{"compound": "LaFeNiP2", "space_group": "I-4m2", "method": "r²SCAN", "worst-axis ρ_0λ [×10⁻¹⁶ Ω m²]": 28.4}